Calculated properties

We ran GGA-PBEsol on SrClI (F-43m) and found that its lowest zone-center optical phonon frequency (negative if imaginary) is 94.80 cm⁻¹, its ε_∞ (isotropic average) is 3.493, its polarization-averaged long-wavelength refractive index is 1.869 and its optical anisotropy Δn (n_e − n_o) is 0.000.

When Ba2YNbO6 (Fm-3m) (+1% biaxial strain in the (111) plane) is calculated with GGA-PBE, the lowest zone-center optical phonon frequency (negative if imaginary) is -86.97 cm⁻¹.